Task: estimate the r2SCAN result for intermetallic Hf$_{2}$Co$_{17}$ (space group R-3m, #166).
Answer: nearest-neighbour spacing d(Co–Co) 2.30 angstrom and nearest-neighbour Hf–Co distance 2.83 angstrom